HSE06-D3(BJ)//r2SCAN+rVV10 run on amorphous Si₃N₄ with surface densities of 4.3 NH₂ and 4.3 NH per nm², reaction [C6H4N3]* + Ru(tmm)(CO)3 → [C6H4N3]Ru(tmm)(CO)2* + CO (Ru(tmm)(CO)3 = tricarbonyl(trimethylenemethane)ruthenium) at a full inhibitor layer of benzotriazole (bound by benzotriazole + NH2* → C6H4N3* + NH3; 3.4 per nm²), 1.16 nm² periodic slab model (remark: not checked against measurements; from a constrained structure, not a true saddle; its edge-sharing tetrahedra may be unusually reactive; one patch of a glass that a learned potential made; the slab has a lower form) finished: transition-state energy (relative to the separated reactants) = 3.68 eV, activation barrier (from the adsorbed state) = 4.31 eV